Calculated properties

Ca4LuO(BO3)3 (Cm) (at 300 K) was studied in r2SCAN, where its isotopically pure lattice thermal conductivity equals 2.1 W m-1 K-1, its phonon thermal conductivity for a grain size of 100 nm equals 1.8 W m-1 K-1, its lattice heat diffusivity equals 0.86 mm²/s and its heat-capacity-weighted anharmonic linewidth-to-frequency ratio in percent equals 3.8.
CuBSe2 (C2/m) (at 600 K) was studied in r2SCAN (remark: metallic, and in good metals electrons carry most of the heat; the lattice part leaves out scattering by electrons, so may be too high), where its isotopically pure lattice thermal conductivity equals 0.97 W m-1 K-1.